First-principles data

We ran r²SCAN+U, harmonic on Fe5O8 in No. 96 (element: Fe) and found that its lowest q = 0 optical phonon wavenumber at the r2SCAN+U level (negative for an unstable mode) is 109 cm-1, its highest zone-centre mode frequency from r²SCAN+U, neglecting LO–TO splitting is 731 cm-1, its wavenumber of the softest cell-doubling mode from r²SCAN+U (negative when imaginary) is 71 cm-1, its lowest phonon frequency ω_min in r2SCAN+U (negative if imaginary, otherwise set to 0) is 0 cm-1, its maximum phonon frequency ω_max calculated with r²SCAN+U is 733 cm-1 and its average vibrational frequency from r2SCAN with a Hubbard U correction is 362 cm-1.
We ran harmonic phonons (r²SCAN+U, with PBEsol+U's Born charges) on Na2UF6 in No. 147 and found that its lowest q = 0 optical phonon wavenumber at the r2SCAN+U level (negative for an unstable mode) is 47 cm-1, its average vibrational frequency from r2SCAN with a Hubbard U correction is 231 cm-1, its r2SCAN+U ZPE is 43.1 meV per atom and its maximum phonon frequency ω_max calculated with r²SCAN+U is 511 cm-1.
When CuNi3O4 in No. 65 is calculated with harmonic phonons (r²SCAN+U, with PBEsol+U's Born charges), the lowest q = 0 optical phonon wavenumber at the r2SCAN+U level (negative for an unstable mode) is 158 cm-1, the highest zone-centre mode frequency from r²SCAN+U, neglecting LO–TO splitting is 541 cm-1, the wavenumber of the softest cell-doubling mode from r²SCAN+U (negative when imaginary) is 107 cm-1, the lowest phonon frequency ω_min in r2SCAN+U (negative if imaginary, otherwise set to 0) is 0 cm-1, the maximum phonon frequency ω_max calculated with r²SCAN+U is 558 cm-1 and the average vibrational frequency from r2SCAN with a Hubbard U correction is 314 cm-1.
When Li7V2O6F3 in No. 63 is calculated with harmonic phonons (r²SCAN+U, with PBEsol+U's Born charges), the lowest q = 0 optical phonon wavenumber at the r2SCAN+U level (negative for an unstable mode) is 52 cm-1, the average vibrational frequency from r2SCAN with a Hubbard U correction is 387 cm-1, the r2SCAN+U ZPE is 71.9 meV per atom, the maximum phonon frequency ω_max calculated with r²SCAN+U is 919 cm-1 and the harmonic volumetric heat capacity at 298 K (r2SCAN+U) is 3.15 MJ/(m³·K).
We ran harmonic phonons (r²SCAN+U, with PBEsol+U's Born charges) on Li2PbNiO4 in P4122 (element: Li) and found that its lowest q = 0 optical phonon wavenumber at the r2SCAN+U level (negative for an unstable mode) is 32 cm-1, its highest zone-centre mode frequency from r²SCAN+U, neglecting LO–TO splitting is 600 cm-1, its wavenumber of the softest cell-doubling mode from r²SCAN+U (negative when imaginary) is 46 cm-1, its lowest phonon frequency ω_min in r2SCAN+U (negative if imaginary, otherwise set to 0) is 0 cm-1, its maximum phonon frequency ω_max calculated with r²SCAN+U is 623 cm-1 and its average vibrational frequency from r2SCAN with a Hubbard U correction is 305 cm-1.
When CuPd3O4 in No. 53 is calculated with r²SCAN+U, harmonic, the lowest q = 0 optical phonon wavenumber at the r2SCAN+U level (negative for an unstable mode) is 98 cm-1, the highest zone-centre mode frequency from r²SCAN+U, neglecting LO–TO splitting is 647 cm-1, the wavenumber of the softest cell-doubling mode from r²SCAN+U (negative when imaginary) is 41 cm-1, the lowest phonon frequency ω_min in r2SCAN+U (negative if imaginary, otherwise set to 0) is 0 cm-1, the maximum phonon frequency ω_max calculated with r²SCAN+U is 647 cm-1 and the average vibrational frequency from r2SCAN with a Hubbard U correction is 353 cm-1.